{"formula": "4H-SiC", "sg": "No. 186", "case": "Sc-C pair (Sc_{Si}–Cᵢ), polytype: 4H, site: Si (k), charge: 0, electron spin: 1/2, symmetry: ~Cs", "xc": "HSE06", "spin population summed over all C atoms [electrons]": 0.71, "spin population summed over all Sc atoms [electrons]": 0.14, "spin population summed over all Si atoms [electrons]": 0.14}